Simulation summary

When cubic ZnAg$_2$La (Fm$\bar{3}$m) is calculated with DFT-r2SCAN, the states at the Fermi level is 1.11 per eV per atom.
When Hf6AuGa (Pm-3) is calculated with DFT-r2SCAN, the states at the Fermi level is 0.85 per eV per atom.
We ran DFT-r2SCAN on cubic PbPtLuLi (F$\bar{4}$3m) and found that its states at the Fermi level is 0.005 per eV per atom.
We ran DFT-r2SCAN on orthorhombic Ru$_3$BaGe$_6$ (Cmcm) and found that its states at the Fermi level is 0.35 per eV per atom.
When Cu7Ag (P4/mmm) is calculated with DFT-r2SCAN, the states at the Fermi level is 0.30 per eV per atom.
We ran DFT-r2SCAN on trigonal AlZn$_2$Y$_3$ (P$\bar{3}$m1) and found that its states at the Fermi level is 0.70 per eV per atom.
When hexagonal ZrScSi (P$\bar{6}$2m) is calculated with DFT-r2SCAN, the states at the Fermi level is 0.76 per eV per atom.
When trigonal In$_2$Zn$_2$Sr$_3$Ge$_4$ (P$\bar{3}$m1) is calculated with DFT-r2SCAN, the states at the Fermi level is 0.052 per eV per atom.
When orthorhombic Ir$_4$WV$_3$ (Pmmm) is calculated with DFT-r2SCAN, the states at the Fermi level is 0.85 per eV per atom.
When Zr2Au3Zn3 (R3m) is calculated with DFT-r2SCAN, the states at the Fermi level is 0.21 per eV per atom.
We ran DFT-r2SCAN on bcc Co and found that its states at the Fermi level is 0.93 per eV per atom.
When rhombohedral AgRh$_2$Y$_4$ (R$\bar{3}$m) is calculated with DFT-r2SCAN, the states at the Fermi level is 0.67 per eV per atom.
We ran DFT-r2SCAN on rhombohedral Mo$_6$CdS$_8$ (R$\bar{3}$) and found that its states at the Fermi level is 0.61 per eV per atom.
We ran DFT-r2SCAN on tetragonal Pd$_{12}$NiFe$_3$ (P4/mmm) and found that its states at the Fermi level is 0.68 per eV per atom.
We ran DFT-r2SCAN on CaZn6Al (P4/mmm) and found that its states at the Fermi level is 0.34 per eV per atom.
We ran DFT-r2SCAN on hexagonal InHf$_4$C$_2$S (P$\bar{6}$m2) and found that its states at the Fermi level is 0.18 per eV per atom.
When C14 TiCr2 (P63/mmc) is calculated with DFT-r2SCAN, the states at the Fermi level is 0.53 per eV per atom.
When tetragonal InPtTeO$_6$ (P4$_2$nm) is calculated with DFT-r2SCAN, the states at the Fermi level is 0.17 per eV per atom.
We ran DFT-r2SCAN on Rh2Ir (P-3m1) and found that its states at the Fermi level is 1.05 per eV per atom.
When trigonal Cu$_2$ScYSi$_2$ (P$\bar{3}$m1) is calculated with DFT-r2SCAN, the states at the Fermi level is 0.34 per eV per atom.
We ran r²SCAN+rVV10 on tetragonal Zr$_2$SiAsTe$_2$ (P$\bar{4}$m2) and found that its states at the Fermi level is 0.23 per eV per atom.
When monoclinic Bi$_4$SnSr (C2/m) is calculated with r²SCAN+rVV10, the states at the Fermi level is 0.34 per eV per atom.
When monoclinic InIrSr (C2/m) is calculated with DFT-r2SCAN, the states at the Fermi level is 0.68 per eV per atom.
When Zr5FeSb2 (I4/mcm) is calculated with DFT-r2SCAN, the states at the Fermi level is 0.81 per eV per atom.
We ran DFT-r2SCAN on rhombohedral InAgPtBa (R3m) and found that its states at the Fermi level is 0.51 per eV per atom.
When tetragonal CuPt$_3$La$_2$As$_4$ (P$\bar{4}$m2) is calculated with DFT-r2SCAN, the states at the Fermi level is 0.26 per eV per atom.
We ran DFT-r2SCAN on orthorhombic SnNi$_2$Y (Pmma) and found that its states at the Fermi level is 0.59 per eV per atom.
We ran DFT-r2SCAN on Sc3Ga2Ge3 (I4cm) and found that its states at the Fermi level is 0.45 per eV per atom.
We ran DFT-r2SCAN on CaCo3Ge2 (P6/mmm) and found that its states at the Fermi level is 0.42 per eV per atom.
We ran DFT-r2SCAN on orthorhombic Pd$_2$Sr$_2$Ge$_3$ (Cmcm) and found that its states at the Fermi level is 0.43 per eV per atom.
We ran DFT-r2SCAN on tetragonal Bi$_2$ZnTi$_4$ (I4/mcm) and found that its states at the Fermi level is 0.62 per eV per atom.
We ran DFT-r2SCAN on tetragonal Al$_9$Rh$_2$Y (I4$_1$/amd) and found that its states at the Fermi level is 0.33 per eV per atom.